DFT results

Calculations on the reaction C2H3O2* → C2H3O* + O* at a full inhibitor layer of acetic acid (bound by AcOH → C2H3O2* + ½ H2; 6.7 per nm²) on bare Cu(111) surface (lateral cell area: 1.48 nm²) with r2SCAN+rVV10 yield a Bader charge of the reacting Cu atom at the transition state of 0.22 e, a Bader charge of the reacting C atom at the transition state of 0.90 e and a Bader charge of the reacting O atom at the transition state of -0.98 e.